Ce3AlS6 (Cmc21) / DFT (r2SCAN) / mean Bader atomic volume of cerium 20.6 Å^3 / mean Bader atomic volume of aluminum 5.4 Å^3 / mean Bader atomic volume of sulfur 31.2 Å^3
IrSbSc (Pnma) / DFT (r2SCAN) / mean Bader atomic volume of scandium 11.4 Å^3 / mean Bader atomic volume of iridium 25.6 Å^3 / mean Bader atomic volume of antimony 21.1 Å^3
Ba3GeO5 (I4/mcm) / DFT (r2SCAN) / mean Bader atomic volume of barium 23.3 Å^3 / mean Bader atomic volume of germanium 7.9 Å^3 / mean Bader atomic volume of oxygen 15.6 Å^3
C2FeMnSr (I-4m2) / DFT (r2SCAN) / mean Bader atomic volume of strontium 18.2 Å^3 / mean Bader atomic volume of manganese 9.9 Å^3 / mean Bader atomic volume of iron 10.5 Å^3 / mean Bader atomic volume of carbon 14.5 Å^3
Ac2CrFeO6 (P4/mmm) / r2SCAN+U / mean Bader atomic volume of iron 7.0 Å^3 / mean Bader atomic volume of chromium 7.2 Å^3 / mean Bader atomic volume of actinium 19.9 Å^3 / mean Bader atomic volume of oxygen 11.7 Å^3
Ir4ScSr (F-43m) / DFT (r2SCAN) / mean Bader atomic volume of strontium 15.0 Å^3 / mean Bader atomic volume of scandium 11.3 Å^3 / mean Bader atomic volume of iridium 20.1 Å^3
Co8Mg3Y (R3m) / DFT (r2SCAN) / mean Bader atomic volume of yttrium 14.2 Å^3 / mean Bader atomic volume of magnesium 5.8 Å^3 / mean Bader atomic volume of cobalt 16.9 Å^3
Cu2PdZn2 (Immm) / DFT (r2SCAN) / mean Bader atomic volume of palladium 16.8 Å^3 / mean Bader atomic volume of copper 12.2 Å^3 / mean Bader atomic volume of zinc 11.9 Å^3